We ran HISS on the Fe_La defect in hexagonal La2O3 (net spin 4 μB at charge -1 and 3 μB at charge -2) (remark: it has rearranged away from the named sites; a lower electronic state was found; the carrier changes its orbital on the way; a real capture probably passes through an excited state; one vibration describes it poorly; from an extrapolated curve; such barriers missed their lab check, and real ones can be far lower) and found that its E_b,n (classical, CC diagram, q = -1 before capture) is 0.24 eV.
We ran DD-r2SCAN on B_Si-Al_Si in zircon-type HfSiO4 (in its lowest form at each charge) (remark: the pair may not be bound; not checked against measurements) and found that its transition level ε(-/2-) measured from the VBM is 2.28 eV, its pressure dependence of the (-1/-2) level above E_V, d(E_T − E_V)/dP is -2 meV/GPa and its shift per unit pressure of the (-1/-2) trap depth measured from the conduction band edge, E_C − E_T is 26 meV/GPa.
When a lone Si ad-atom on Re(0001) is calculated with transition-state theory on RPBE with r2SCAN+rVV10's prefactor (remark: the same calculation in r2SCAN+rVV10 missed its lab check on barriers), the per-path rate constant for hopping in the lowest-barrier direction at 25 °C is 1.1e+09 s⁻¹, the per-path rate constant for hopping in the lowest-barrier direction at 100 °C is 5.9e+09 s⁻¹, the per-path rate constant for hopping in the lowest-barrier direction at 250 °C is 3.8e+10 s⁻¹ and the per-path rate constant for hopping in the lowest-barrier direction at 400 °C is 1.1e+11 s⁻¹.
When the ligand transfer F* + Al(CH3)3 → CH3* + AlF(CH3)2, which hands CH3 to a top La atom (originally bonded to 9 F; already with 2 CH3 in place of as many F) on LaF3(0001) (1.33 nm² cell) is calculated with r2SCAN+rVV10 (remark: the ligand ends on another atom), the ZPE(separated products) − ZPE(separated reactants) is -0.01 eV.
When an O atom (neighbours Ga at 1.87 Å (which has 4 O), Ga at 1.92 Å (5 O), In at 2.10 Å (6 O); 2.48 Å from the defect) at an O vacancy (charge +2; the missing O was bonded to 1 In and 2 Ga; nearest metals Ga at 2.1 Å, In at 2.2 Å, Ga at 2.6 Å, Ga at 2.8 Å and In at 3.6 Å) in a-InGaO (In:Ga = 2:1) is calculated with LAK with a full core hole on r2SCAN geometries (remark: such values missed their lab check; a learned potential made the glass; includes a lasting rearrangement of the glass), the O K-edge XANES onset shift (same atom, with defect minus without) is 0.06 eV and the O K-edge XANES centroid shift (same atom, with defect minus without) is 0.16 eV.
We ran LAK on r2SCAN geometries on an In atom (bonded to 5 O and 1 H; to 6 O without the defect; 2.33 Å from the defect) at an O vacancy holding one H (charge +1; as H on metal; the missing O was bonded to 4 In; nearest metals In at 2.1 Å, In at 2.3 Å, In at 2.3 Å, In at 2.5 Å and In at 3.1 Å) in amorphous In-Ga-Zn oxide (In:Ga:Zn = 3:1:1) (remark: such values missed their lab check, which had only other elements; a learned potential made the glass) and found that its C_Q (e²qQ/h) of ¹¹⁵In is -234 MHz.
When wurtzite AlN with Zn on 25% of the cation sites and Ge on 25% of the cation sites (stress-free, one quasi-random Al24Zn12Ge12N48 cell, uniform polarization reversal through the layered hexagonal structure) is calculated with HSE06 on r2SCAN+rVV10 geometries (remark: not checked against measurements), the switching barrier E_b is 376.9 meV per formula unit.
We ran PBEsol on HSE06 geometries on N_O-Ga_Hf in Hf1 O4 Zr1 (Pc) (polar orthorhombic phase, Hf and Zr in alternate (001) planes, charge -1, spin 1/2, on the O site with 2 Hf and 1 Zr at a mean 2.11 Å, about C1 symmetry, nucleus: N with 1 Ga at 1.95 Å, 1 Hf at 2.22 Å and 1 Zr at 2.25 Å, part of the defect and with the most spin) (remark: this charge is never the stable one) and found that its isotropic hyperfine parameter A_iso of ¹⁴N is 19.5 MHz, its ¹⁴N anisotropic hyperfine constant b (A∥ = a + 2b) is 35.0 MHz, its e²Qq/h (¹⁴N) is 4.90 MHz and its local spin population from Voronoi analysis is 0.801 electrons.
When the reaction Si3H8* + Br* → SiH3SiH2SiH2* + HBr* on Sc/Si-terminated ScSi(010) (axes c < a < b) is calculated with optB88-vdW//rev-vdW-DF2 (remark: the same calculation in rev-vdW-DF2 missed its lab check; no saddle, and the path may rise further), the proposed-path barrier height with the reactants adsorbed far apart as the zero of energy is 2.91 eV.
We ran DFT-r2SCAN on interstitial Cl in amorphous Ga-Zn oxide (Ga:Zn = 2:1) (remark: a learned potential made the glass; not checked against measurements; a lower hop is often missed; one hop doesn't show how mobile it is) and found that its σ(E_a) over sites, lowest single hop of Cl, q = -1 is 0.28 eV.
When the aqueous-phase hydrolysis of the Si-O linkage by H3O⁺ in the Si(OH)3-OSiH3 cluster representing SiO2 (4 further explicit waters, etchant at 1 mol/L, an alternative to the lowest path found, associative path) is calculated with PBE0-D3(BJ)/SMD//B3LYP-D4 (remark: this method missed its lab check; probably too high, as the hydronium must stay beside the bond), the ΔG‡ at 25 °C (maximum rise in G from the reactants or any prior minimum) is 89.7 kJ mol⁻¹.
We ran optB88-vdW//rev-vdW-DF2 on COOH adsorbed on Ru(0001) precovered with 5.9 CH3 per nm² (1.02 nm² cell) (remark: the same calculation in rev-vdW-DF2 missed its lab check on clean surfaces) and found that its formation energy taking H2O(g), CH4(g) and H2(g) as reference states is 0.79 eV and its change in adsorbate binding energy from the clean surface (positive = weakened, negative = strengthened) is -0.17 eV.
When h-BN-like bulk AlN (layers kept flat) with 6.25% of the cations replaced by Mg and 2.08% of the N atoms removed for charge compensation (stress-free, one quasi-random Al45Mg3N47 cell) is calculated with r2SCAN+rVV10 (remark: not checked against measurements), the energy referenced to the wurtzite polymorph is 153.3 meV per formula unit.
When Ru1 Si1 (Pm-3m) (in tension along [210], other stresses relaxed) is calculated with DFT-r2SCAN, the ε_trans (⊥ load, ⊥ [001]) at ε_axial = +1% is -0.5 %, the ε_trans (⊥ load, ⊥ [001]) at ε_axial = +2.5% is -1.1 % and the ε_trans (⊥ load, ⊥ [001]) at ε_axial = +5% is -2.1 %.
When gaseous Ni(MeCp)F (name: fluoro(methylcyclopentadienyl)nickel) is calculated with G0W0@ωB97X-D3(BJ)//ωB97X-D3(BJ) (remark: not checked against measurements), the electron binding energy of occupied level 19, numbered downward from the highest with degenerate levels taken together is 14.2 eV, the electron binding energy of occupied level 20, numbered downward from the highest with degenerate levels taken together is 14.3 eV, the electron binding energy of occupied level 21, numbered downward from the highest with degenerate levels taken together is 14.4 eV, the electron binding energy of occupied level 22, numbered downward from the highest with degenerate levels taken together is 15.1 eV, the electron binding energy of occupied level 23, numbered downward from the highest with degenerate levels taken together is 15.2 eV and the electron binding energy of occupied level 24, numbered downward from the highest with degenerate levels taken together is 17.4 eV.
When antipolar o-ZrO2 (Pbca) with 6.25% K cation substitution compensated by 4.69% vacancies on the O sublattice (stress-free, one quasi-random Zr30K2O61 cell) is calculated with DFT (LDA) (remark: not checked against measurements), the shortest pseudocubic lattice parameter is 4.973 Å, the pseudocubic lattice parameter b_pc, with a_pc ≤ b_pc ≤ c_pc is 5.094 Å and the longest pseudocubic lattice parameter is 5.224 Å.
We ran DFT-r2SCAN on a Zn atom (bonded to 4 O; 3.63 Å from the defect) at an O vacancy (charge +2; the missing O was bonded to 2 In, 1 Ga and 1 Zn; nearest metals In at 2.3 Å, Zn at 2.5 Å, Ga at 2.8 Å, In at 2.8 Å and Ga at 3.0 Å) in a-In–Ga–Zn–O with cation ratio In:Ga:Zn = 1:1:2 (remark: such values missed their lab check; a learned potential made the glass) and found that its ⁶⁷Zn quadrupolar coupling constant C_Q is -16.7 MHz and its EFG tensor asymmetry is 0.52.
When the Ag_Si defect in zinc blende SiGe (F-43m) (an ordered alloy, charge +1, spin 1, about Cs symmetry, nucleus: Si with 4 Ge at 2.40 Å, 5.97 Å from the atom with the most spin, mean of 4 alike) is calculated with DFT-HSE06, the local spin population from Voronoi analysis is 0.017 electrons, the s contribution to the site's PAW-sphere spin magnetisation is 0.001 electrons, the site-projected net spin of p character (PAW sphere) is 0.007 electrons and the atomic d spin population ρ_d (PAW sphere) is 0.001 electrons.
We ran DFT-r2SCAN on Bi on Si's site in Si2CN4 (Aea2) and found that its closest bismuth–nitrogen distance, charge state +1 is 2.10 Å, its off-centre displacement of the Bi atom at charge +1 is 0.46 Å, its closest bismuth–nitrogen distance, charge state 0 is 2.13 Å, its off-centre displacement of the Bi atom at charge 0 is 0.72 Å, its closest bismuth–nitrogen distance, charge state -1 is 2.20 Å and its off-centre displacement of the Bi atom at charge -1 is 0.80 Å.
When C_N-Al_Si in beta-Si3N4 (P63/m) (in its lowest form at each charge) is calculated with DD-r2SCAN (remark: the supercell may bias an open shell's anisotropy; not checked against measurements), the dΔE_f/dε for (001) in-plane biaxial strain (positive in tension), q = +1, ε_F = 0 at the VBM is -327 meV/%, the strain derivative of the defect formation energy for uniaxial stress along [100] (tensile strain positive), charge state +1, E_F at the VBM, minimum over defect orientations is -140 meV/% and the strain coefficient of the formation energy (tension positive) for uniaxial loading along [100] with free lateral relaxation, most positive over orientations, charge +1, Fermi level at E_V is -54 meV/%.
When FeI2(CO)2 → FeI(CO)2 + I (gas phase) is calculated with CCSD(T)//ωB97X-D3(BJ) (remark: not checked against measurements; a ground state's spin is unsure), the dissociation energy at 0 K is 2.14 eV.
When the B_i defect in baddeleyite-type HfO2 is calculated with DFT-r2SCAN, the closest boron–oxygen distance, charge state -3 is 1.42 Å.
When the reaction Al(CH3)2Cl* → Al(CH3)Cl* + CH3* on Al-terminated RuAl(100) precovered with 3.1 (Cp) per nm² (1.61 nm² cell) is calculated with harmonic transition-state theory on rev-vdW-DF2 (remark: this method missed its lab check on clean surfaces' barriers; the saddle has no imaginary mode on a rigid slab; any barrier to entering the layer is left out; may be too fast, as any rise to the separated fragments isn't counted), the log10 γ (reaction probability per gas-phase collision with the surface, no blocking by the layer, 300 °C) is -9.6.
We ran vdW-DF2 on 1,1,2,3,4,4-hexafluorobuta-1,3-diene on clean tantalum (110) (coverage 0.81 per nm², reacted: split into 4 × F (on Ta) and C4F2 (on Ta), 4 C-F bonds opened) (remark: the same calculation in r2SCAN+rVV10 missed its lab check; other products may be lower) and found that its energy change on reactive adsorption of the gas-phase molecule (negative if exothermic) is -13.59 eV.